r2SCAN predicts that Li2B2S5 (Cmcm) has a one-dimensional rms displacement of Li atoms at 0 K of 0.103 Å, a one-dimensional rms displacement of B atoms at 0 K of 0.066 Å and a one-dimensional rms displacement of S atoms at 0 K of 0.060 Å.
r2SCAN predicts that lithium thiogallate (LiGaS₂) (Pna2₁) has a theoretical band gap of the nonpolar reference structure of 2.06 eV.